Computed values

[RPBE//rev-vdW-DF2] the reaction CH3CH2OH* + Cl* → CH3CH2O* + HCl* on W(110) (remark: a lower path, on which other bonds change too, may exist): activation energy relative to the separately adsorbed reactants = 1.23 eV
[PBEsol] orthorhombic antipolar ZrO2 (space group No. 61, Pbca) containing uncompensated oxygen vacancies on 1.56% of the O sublattice, stress-free, Zr32O63 cell (remark: not checked against measurements): pseudocubic lattice parameter, shortest axis = 5.022 Å, middle pseudocubic lattice parameter = 5.062 Å, longest edge of the pseudocubic cell = 5.248 Å
[RPBE//rev-vdW-DF2] AlV3 (Pm-3n) (remark: has imaginary modes; only collinear orders in a small cell were searched): net magnetic moment per f.u. = 1.07 μB, maximum local moment m_max = 0.33 μB
[rev-vdW-DF2] H/Si(100)-(2×1) at 1 ML coverage (one H on each dimerized Si), band of the Si-H stretch of SiH bonded to three Si (one mode per cell) at the reacting site after the step Si-H* + HfCp(NMe2)3 → Si-Hf(C5H5)(NMe2)2* + HNMe2, 1.2 nm² cell (remark: not checked against measurements; the product may have lower forms): infrared band strength per cell for out-of-plane polarisation = 14 km/mol
[ωB97M-V//ωB97X-D3(BJ)] gaseous CuH(acac), name: (acetylacetonato)hydridocopper: C 2p component of the MO emptied upon vertical ionization = 59 %, O 2p component of the MO emptied upon vertical ionization = 34 %, r_rms of the orbital vacated on vertical ionisation = 1.7 Å
[PBEsol] Na/Ga co-substituted wurtzite ZnO with cation-site fractions of 8.33% Na and 8.33% Ga, stress-free, one quasi-random Zn40Na4Ga4O48 cell (remark: not checked against measurements; the gap is narrow, which makes responses unsure): k_t² = 8.3 %
[r2SCAN+rVV10] near-interface V_O at the 4H-SiC(11-20)/SiO2 interface, 0.0 Å into the amorphous SiO2 from interface 1, total charge 0, reaction: Si-Si + H2O → Si-OH + H-Si (remark: one path at one site in one model; an end point may not be fully relaxed; may include a change elsewhere in the stack; not checked against measurements): initial-state energy on the reaction path, measured from the bare neutral site and isolated H2O = 0.09 eV, ETS relative to neutral site + H2O(g) = 1.41 eV, EFS relative to neutral site + H2O(g) = -0.26 eV
[ωB97M-V//ωB97X-D3(BJ)] the gas-phase dissociation SiH2(OSiH3) → SiH(OSiH3) + H (remark: not checked against measurements): bond cleavage energy at 0 K = 2.29 eV
[HSE06 (relaxed in HSE06)] interstitial O in amorphous InGaZnO4, at a site where it rests at charge 0 as a peroxide ion, with O bonded to Ga at 1.96 Å, Zn at 2.07 Å, In at 2.38 Å, and O bonded to Ga at 2.05 Å, Ga at 2.12 Å, In at 2.38 Å, Fermi level at the conduction band minimum, against ½O2 (remark: a learned potential made the glass; not checked against measurements, and a related check on crystals missed; one site in one model; includes a lasting rearrangement of the glass): defect formation energy E^f[X^q] for q = -1 = 0.01 eV, defect formation energy E^f[X^q] for q = -2 = -1.48 eV
[one-shot HSE06 on r2SCAN+rVV10 orbitals and geometries] freestanding (100)-oriented tetragonal ZrO2 (P42/nmc) thin film with a thickness of 8 cation layers, indexed on a 3.6 × 3.6 × 5.2 Å cell, with 3 × (O replaced by 2 F) on each face per 37 Å² cell (remark: not checked against measurements): relative energy of the parent bulk polymorph, referenced to bulk monoclinic P21/c = 96.6 meV per cation
[r2SCAN+rVV10] (101)-oriented alpha-cristobalite SiO2 with 4.9 surface NH2 sites per nm², band of the symmetric C-H stretch of CH3 bonded to N (2 modes per cell) at the reacting site after the step N-H* + Hf(NEtMe)4 → N-Hf(NEtMe)3* + HNEtMe, 1.6 nm² cell (remark: one of several forms of this termination; the product may have lower forms): d_avg of the bonds involved in the stretching mode = 1.102 Å, longitudinal Cartesian force constant between the bonded atoms = 27.1 eV/Å²
[LAK + Landauer transport] the D513 Ni2Al3(11-20) / 7.4 F atoms per nm² / D513 Ni2Al3(11-20) junction, listed from the bottom up, close-packed rows parallel (remark: the same calculation in r2SCAN missed its lab check on sharp joins of pure metals; an idealized interface; a lower structure may exist): ASR (area-specific resistance) = 1.57 fΩ m², average reflection probability R = 46.4 %, Landauer conductance per unit area = 0.2948 ×10¹⁵ S/m²
[r2SCAN-D4//ωB97X-D3(BJ)] gas-phase dissociative electron attachment e⁻ + Zn(OH)(dmap) → Zn(OH)⁻ + dmap, dmap: 1-dimethylamino-2-propoxo (remark: not checked against measurements): reaction threshold energy from thermochemistry at 0 K = 2.42 eV
[r2SCAN-D4//ωB97X-D3(BJ)] gas-phase dissociative electron attachment e⁻ + Rh(NH2)(chd) → Rh(chd) + NH2⁻, chd: 1,3-cyclohexadiene (remark: not checked against measurements): reaction threshold energy from thermochemistry at 0 K = 3.12 eV
[transition-state theory on r2SCAN+rVV10] a single W adatom on Mo(110) with Sn in a quarter of its top layer (remark: not checked against measurements; the added element's arrangement is assumed): single-path hopping rate in the most favorable direction at 25 °C = 2.2e-23 s⁻¹, single-path hopping rate in the most favorable direction at 100 °C = 2.4e-16 s⁻¹, single-path hopping rate in the most favorable direction at 250 °C = 2.5e-08 s⁻¹, single-path hopping rate in the most favorable direction at 400 °C = 0.00069 s⁻¹
[r2SCAN + Boltzmann transport with a constant mean free path] NiRhP (P4/nmm), r2SCAN structure (remark: this method missed its lab check; the bands' parts of the mean Hall coefficient nearly cancel, so unequal scattering could change even its sign): single-band carrier concentration at 295 K from the absolute value of the mean RH = 5.30 ×10²² cm⁻³, Hall mobility at 295 K normalized to a 1 nm mean free path = 0.377 cm² V⁻¹ s⁻¹
[r2SCAN+rVV10] near-interface Si dangling bond with three O back-bonds at SiO2/Si-strained Si0.75Ge0.25(001), 3.6 Å into the amorphous SiO2 from interface 2, total charge 0, reaction: Si-Cl + H2O → Si-OH + HCl (remark: one path at one site in one model; not checked against measurements): transition-state energy ETS referenced to the isolated neutral passivated dangling bond and H2O(g) = 0.79 eV, energy of the final configuration relative to an isolated uncharged passivated centre and one H2O molecule in vacuum = -0.52 eV
[r²SCAN] TiN(001)/a-Al2O3/TiN(001) MIM structure with 5.2 added oxygen atoms per nm², Al atom (bonded to 3 O at 1.72 to 1.77 Å and 1 N at 1.88 Å; bonded to the added N; 2.6 Å into the amorphous Al2O3 from the electrode's outer plane) at interstitial N (1.0 Å outside the electrode's outer plane) in a stack (remark: one small model of the interface; the stack has a lower, rebuilt form; includes a wider rearrangement of the stack; atoms move off their sites): ground-state net Bader charge on the aluminum atom = 2.57 e, core-hole-induced increase in on-site electron occupation for bands within about 1 eV of EF = 0.00
[ωB97M-V/C-PCM//B3LYP-D4 with no outer waters] formation of [Au(C3H4N2)(H2O)3]³⁺ from [Au(H2O)4]³⁺ and C3H4N2 in water with loss of H2O, ligand, in any protonation state: pyrazole (remark: the same calculation in ωB97M-V/SMD missed its lab check): binding constant expressed as log10 K at 25 °C = 21.6
[r2SCAN+rVV10] amorphous WO3 with 4.1 OH per nm² (a model of tungsten's native oxide), carrying the product of Mo(CO)6 → Mo(CO)5* + CO, reaction Mo(CO)5* + H2 → Mo(CO)5(H2) (which leaves the surface), 1.46 nm² cell (remark: one patch of a glass that a learned potential made; the precursor's own reaction is doubtful): qB(reacting O, TS) from Bader charge analysis = -0.92 e, qB(reacting Mo, TS) from Bader charge analysis = 1.42 e
[harmonic transition-state theory on optB88-vdW//rev-vdW-DF2] dissociation of adsorbed CH2CCHCCH into adsorbed CHCCHCCH and an adsorbed H atom on Si-terminated PtSi(011) (axes b < a < c) (remark: the same calculation in rev-vdW-DF2 missed its lab check on barriers): log10(kf/s⁻¹) at 200 °C = -4.3, log10(kf/s⁻¹) at 300 °C = -1.3, log10(kf/s⁻¹) at 400 °C = 0.8, log10(k_rev/s⁻¹) at 300 °C, per site at unit coverages = 0.4, log10 of the fraction of gas-phase collisions with the surface that lead to reaction at 300 °C = 0.0
[rev-vdW-DF2//r2SCAN+rVV10] bare InP(110), reaction Zn(CH3)2(g) → ZnCH3* + CH3* (dissociative adsorption; ZnCH3 goes to the P atom and CH3 to the In atom) at two bonded surface atoms (bare In and bare P), 1.47 nm² cell (remark: r2SCAN+rVV10 missed its lab check on barriers): ΔE‡ (from the adsorbed state) = 0.33 eV, energy of the transition state above the separated reactants = -0.29 eV, energy barrier of the reverse step = 0.79 eV, energetic span of the reaction path (largest rise from any state to a later one) = 0.33 eV
[ωB97X-D3(BJ)] gaseous BiCl3, name: bismuth trichloride: energy of zero-point vibrations = 0.088 eV
[optB86b-vdW] antiparallel bilayer of SnS2 on H-MoTe2 sliding from AbA BaC to AbA CbA stacking, sites lettered from the bottom, anions in capitals, strained to a common lattice (remark: not checked against measurements): unit cell length a = 3.587 Å